C16H15ClN2O6 in P-1 by HSE06 → calculated band gap 2.42 eV
monoclinic RbCaVS₄ in No. 11 by r²SCAN+rVV10 → calculated band gap 1.60 eV